Computed values

When KAg2VS4 (space group Pma2) is calculated with r2SCAN+rVV10, the volume is 26.7 Å³ per atom.